Calculated properties

formula, symmetry, case, method, remark, result
ZrTi3Si4 (zirconium titanium silicide), "Pm, monoclinic", -, DFT (PBEsol), -, density of states within about 0.4 eV of the Fermi level 0.389 states/eV per atom; shear modulus (Hill average) 101.1 GPa; Young's modulus (Hill average) 248.8 GPa
Rh3Te2, Cmcm, "Br substituting for Te (7-fold site), 8.33% Br", DFT (PBEsol), -, density of states within about 0.4 eV of the Fermi level 0.666 states/eV per atom
L12 Ag3In, "Pm-3m, cubic", "neutral In vacancy, simulation box of 32 atoms", DFT-LDA, "doubtful: the k-mesh, or the interpolation on it, may be too coarse", density of states within about 0.4 eV of the Fermi level 0.282 states/eV per atom
HfZrN2 (hafnium zirconium nitride), "P-3m1, trigonal", "Sc-for-Zr substitution, 1 out of 8", LAK, -, density of states within about 0.4 eV of the Fermi level 0.229 states/eV per atom
intermetallic SrAl4, "I4/mmm, tetragonal", "Ge-for-Al substitution (5-fold site), dopant: Ge, 2.78%", DFT (PBEsol), -, density of states within about 0.4 eV of the Fermi level 0.309 states/eV per atom
HfTa3WC5 (hafnium tantalum tungsten carbide), "Cm, monoclinic", "neutral C vacancy (site 3 of 5), simulation box of 30 atoms", rev-vdW-DF2, -, density of states within about 0.4 eV of the Fermi level 0.322 states/eV per atom
NbV2B3 (niobium vanadium boride), "I4/mmm, tetragonal", -, DFT-LDA, -, density of states within about 0.4 eV of the Fermi level 0.269 states/eV per atom
MnP-type NiSi, Pnma, -, DFT-LDA, -, density of states within about 0.4 eV of the Fermi level 0.291 states/eV per atom